Computed values

- Be2Si2P3Sb [C2]: r2SCAN volume 18.4 Å³/atom